LaY2In3O9 (space group No. 185) by HSE06 -> formation enthalpy -2.65 eV atom⁻¹
CsTi2W7Si18N36 (space group No. 187) by r2SCAN -> formation enthalpy -1.14 eV atom⁻¹
W35C37 (space group No. 187) by r2SCAN -> formation enthalpy -0.12 eV atom⁻¹
CsSi (space group P42/nmc) by r²SCAN+rVV10 -> formation enthalpy -0.18 eV atom⁻¹
Y2Ni2O7 (space group No. 227) by r²SCAN+U -> formation enthalpy -2.21 eV atom⁻¹
Na4MgCl6 (space group No. 167) by r2SCAN -> formation enthalpy -2.06 eV atom⁻¹
Mg15Ti16OsO48 (space group No. 146) by r2SCAN -> formation enthalpy -3.14 eV atom⁻¹
SrZr2Ga2O (space group No. 59) by r2SCAN -> formation enthalpy -1.40 eV atom⁻¹
columbite NiNb2O6 by r2SCAN -> formation enthalpy -2.55 eV atom⁻¹
α-BiNbO4 by r2SCAN -> formation enthalpy -2.30 eV atom⁻¹
ScNiCu2 (space group Pmmn) by r2SCAN -> formation enthalpy -0.26 eV atom⁻¹
Ta4SiTe4 (space group No. 83) by r²SCAN+rVV10 -> formation enthalpy -0.56 eV atom⁻¹
Sr2Zr3N5 (space group P63/mmc) by r2SCAN -> formation enthalpy -1.58 eV atom⁻¹
Zr5N6F2 (space group No. 166) by r²SCAN+rVV10 -> formation enthalpy -2.28 eV atom⁻¹
Pr2Ti3O9 (space group No. 62) by r2SCAN -> formation enthalpy -3.48 eV atom⁻¹
Sc3TaC3 (space group No. 12) by r²SCAN+rVV10 -> formation enthalpy -0.74 eV atom⁻¹